Simulation summary

compound & symmetry & system & method & remark & result \\
\hline
Fe$_{7}$Al$_{2}$ & P$\bar{3}$m1, #164 & (0001) in-plane biaxial strain of +1.2% & DFT-PBEsol & without LO-TO splitting & highest-frequency Γ mode without LO–TO splitting 359 cm⁻¹ \\
HfTiSnPtSe$_{8}$ & P2/m, #10 & - & optB86b-vdW & - & calculated electronic band gap 0.00 eV \\
AlSiS & R$\bar{3}$m, #166 & +1.5% biaxial strain in (0001), no Poisson relaxation & rev-vdW-DF2 & - & E$_{strain}$ 4.617 meV per atom; mean biaxial stress (tension positive) 2.218 GPa \\
Sn$_{2}$Sb$_{2}$Te$_{2}$Se$_{3}$ & Cm, #8 & - & DFT-PBEsol & - & Hill shear modulus 20.08 GPa; Hill-averaged Young's modulus 51.25 GPa; Voigt-Reuss-Hill Poisson ratio ν$_{VRH}$ 0.276; polycrystalline longitudinal sound velocity 3.242 km/s; transverse wave speed c$_{T}$ in a polycrystalline solid 1.803 km/s; Debye temperature Θ$_{D}$ from the average sound velocity 194.4 K \\
Sn$_{7}$C & Pmm2, #25 & +0.75% [001] uniaxial strain & DFT-HSE06 & without LO-TO splitting & highest-frequency Γ mode without LO–TO splitting 521 cm⁻¹ \\
Ti$_{4}$VPd$_{3}$ & P4/mmm, #123 & - & DFT-PBEsol & - & volume per atom 15.0 Å³ per atom \\
CuGeTe & Pmn2$_{1}$, #31 & - & DFT-PBEsol & - & intrinsic resistivity at 300 K 31.4 μΩ-cm \\
Ga$_{3}$AlP$_{3}$Sb & R3m, #160 & same cell size and shape as Ga$_{3}$AlAs$_{3}$Sb & DFT-r2SCAN & without LO-TO splitting & highest-frequency Γ mode without LO–TO splitting 363 cm⁻¹ \\